DFT results

[PBE] orthorhombic calcium metagermanate perovskite: calculated band gap = 2.05 eV
[r2SCAN] Mn5Co3Sb4 in P-43m: largest atomic moment = 3.81 μB, magnetisation = 1.16 T, size of the spin polarisation at Fermi level = 50 %, lead of parallel spins over the best other order = 33 meV per magnetic atom
[r2SCAN] NaYTe2 in R-3m, no. 166: calculated band gap = 1.57 eV
[r2SCAN] Sr2TaMoO6 in P21/c: largest atomic moment = 1.50 μB, magnetisation = 0.00 T, lead of parallel spins over the best other order = -96.7 meV per magnetic atom
[r2SCAN] InCl (indium monochloride) in P4/nmm, no. 129: density = 4.13 g/cm³, energy above competing phases = 29 meV/atom, cohesive energy = 2.80 eV/atom [experiment: InCl (P213): density 4.2 g/cm³, cohesive energy 2.95 eV per atom]
[HSE06] Ra2ZrO4 in I4/mmm, no. 139: calculated band gap = 4.52 eV
[r2SCAN+U] K2Na2Lu3FeO8 in C2/m: density = 6.36 g/cm³, energy above competing phases = 59 meV/atom
[PBE] EuTa2O6 in C2/m, no. 12: formation energy = -2.97 eV/atom
[r2SCAN+U] KCr2F6 in F222, no. 22: magnetic moment = 0.00 μB/atom
[r2SCAN+U] AgNbF6 in R-3, no. 148: volume = 16.1 Å³/atom
[r2SCAN+rVV10] EuRu2P2 in I4/mmm, no. 139: calculated band gap = 0.00 eV
[PBE] BaI2 (barium diiodide) in Pnma, no. 62: volume = 59.4 Å³/atom